r²SCAN+rVV10 gives the etch step (*O)Si(CH3)3 + HF(g) + HF(g) → (*O)SiF(CH3)2 + CH4(g) + HF(g) (HF replacing CH3, with a second HF as the proton's relay) on trimethylsilylated α-cristobalite SiO<sub>2</sub>(101) with 2.4 OSiMe3 and 2.4 OH per nm² (1.63 nm² cell) an equilibrium length of the newly formed Si-F bond in the optimized product structure of 1.62 Å.